Simulation summary

With HISS, we obtain for a dangling bond on an N atom bonded to two Si, near the Si<sub>2</sub>N<sub>2</sub>O–Si(001) interface (4.7 Å into the a-Si<sub>2</sub>N<sub>2</sub>O layer from interface 2, E<sub>F</sub> at E<sub>V</sub>(Si), reference: H<sub>2</sub> molecules) (remark: one site in one model; not checked against measurements) an E<sub>form</sub>(q = 0) with respect to the H-passivated site of 2.93 eV and an E<sub>form</sub>(q = -1) with respect to the H-passivated site of 2.85 eV.
With r²SCAN, we obtain for magnesium on a boron site at a coherent twin boundary (CTB) on (111) in boron nitride in F-43m (twinned by rotation, not reflection, net charge -1) (remark: not checked against measurements) a dopant segregation energy at the site closest to the fault plane, taken from the side of the polar fault with the lower dopant energy, negative values meaning segregation is favored of -0.128 eV and a minimum segregation energy over sites near the planar fault, for the side of the polar fault on which the defect has the lower energy, negative if bound to the fault of -0.339 eV.
With HSE, we obtain for an O vacancy in a stack of monoclinic HfO2(010) between Mo(110) electrodes with 5.6 more O per nm² (9.9 Å from the electrode's outer plane at interface 2, in the monoclinic HfO2, at a site bonded to 3 Hf, 9.4×10¹³ per cm²) (remark: one site in one model; another charge is nearly as low) a defect charge state with E<sub>F</sub> aligned to the electrode Fermi level of 0.00 e, a Bader electrons gained by the electrode from the defect of 0.00 and a shortest distance across the vacancy, Hf-Hf of 3.27 Å.
Calculations on an inhibitor layer of (dimethylamino)trimethylsilane (bound by SiMe3(NMe2) → SiC5H14N* + ½ H2) on clean Cu(111) (1.48 nm² of surface per supercell) with RPBE//r2SCAN+rVV10 (remark: r2SCAN+rVV10 missed its lab check on layers' densities and losses; this layer may not form) yield a reaction energy per newly adsorbed molecule as the surface density rises from 0 to 0.7 molecules/nm² of 1.74 eV, a reaction energy per newly adsorbed molecule as the surface density rises from 0.7 to 1.3 molecules/nm² of 2.00 eV and a reaction energy per newly adsorbed molecule as the surface density rises from 1.3 to 2 molecules/nm² of 1.98 eV.
With transition-state theory on rev-vdW-DF2//r2SCAN+rVV10, we obtain for the reaction Ta(NMe2)5 → Ta(NMe2)4* + NMe2* (Ta(NMe2)5 = pentakis(dimethylamido)tantalum) at a full inhibitor layer of butanethiol (bound by BuSH → C4H9* + S* + ½ H2; 2.7 per nm²), less one molecule per cell, on clean W(110) (A = 1.48 nm², P = 10 Pa) (remark: not checked against measurements; a product has no bond to the surface, and might desorb; from a constrained structure, not a true saddle; the inhibitors move aside, over an unknown barrier; with estimated vibrations) a base-10 logarithm of the reverse rate coefficient in s⁻¹ at 250 °C of 4.9.
Calculations on B<sub>C</sub>–N<sub>C</sub> in carbon in Fd-3m (lowest-energy structure taken separately for each charge) with HSE yield a (0/1−) defect level above the top of the valence band of 4.87 eV, a rate of change with pressure of E<sub>T</sub> − E<sub>V</sub> for the (0/-1) level of 13 meV/GPa and a linear pressure coefficient of E<sub>CBM</sub> − ε(0/-1) of -8 meV/GPa.
With ωB97X-D3(BJ), we obtain for gaseous ZrCl2(OMe)⁺ (singlet, cation of: dichloro(methoxo)zirconium) a ZPE correction of 1.222 eV, a lowest harmonic vibrational frequency of 68 cm⁻¹ and a maximum harmonic vibrational wavenumber of 3196 cm⁻¹.
Calculations on the gas-phase reaction AlHCl2 → AlCl2 + H with ωB97M-V//PBE0-D3(BJ) (remark: not checked against measurements) yield a BDE_298 of 357.0 kJ mol⁻¹, a G(products) − G(reactants) at 298 K and 1 bar of 322 kJ mol⁻¹, a G(products) − G(reactants) at 500 K and 1 bar of 299 kJ mol⁻¹ and a G(products) − G(reactants) at 700 K and 1 bar of 274 kJ mol⁻¹.